Calculated properties

[HISS] beta-Ga2O3 (C2/m), C_i defect, total magnetic moment 0 μB for q = 0 and 1 μB for q = -1, metastable configuration at q = 0 (remark: a lower electronic state was found; the host also self-traps holes; such values missed their lab check): vertical luminescence energy for valence-band hole capture, initial defect charge -1 = 2.41 eV